| Crystal | Space group | System | Method | Result |
|---|---|---|---|---|
| Sr13Rh2 (1 3 2) | P-1, no. 2 | terminated by 2 Sr, with Sr9Rh2 beneath | r²SCAN | outward relaxation of surface Sr atoms relative to the slab center -0.14 Å |
| La2HfO5 (1 0 1) | Pnma, no. 62 | terminated by half a plane of O, with Hf beneath | r²SCAN | outward relaxation of surface O atoms relative to the slab center -0.44 Å |
| Sr3CuIrO6 | C2/c | (11-1) surface, ending in Sr over Sr and 2 O | r²SCAN | outward relaxation of surface Sr atoms relative to the slab center -0.25 Å |
| RbMnO2 | P-1 | (100) surface, ending in Rb over Rb and Rb | r²SCAN+U | outward relaxation of surface Rb atoms relative to the slab center -0.08 Å |
| SrLuCuSe3 | Cmcm | (130) surface, ending in Cu over SrSe | r²SCAN | outward relaxation of surface Cu atoms relative to the slab center -0.49 Å |
| rock salt mercury(II) telluride (1 1 0) | - | terminated by half a plane of HgTe, with HgTe beneath | r²SCAN+rVV10 | outward relaxation of surface Te atoms relative to the slab center -0.07 Å; outward relaxation of surface Hg atoms relative to the slab center -0.38 Å |
| Sb4(P2Se6)3 (1 0 -4) | P21/c, no. 14 | Se-terminated, with Se and Se beneath | r²SCAN+rVV10 | outward relaxation of surface Se atoms relative to the slab center -0.04 Å |
| antiperovskite SrPt3P (2 0 1) | - | P-terminated, with Pt beneath | r²SCAN | outward relaxation of surface P atoms relative to the slab center -0.14 Å |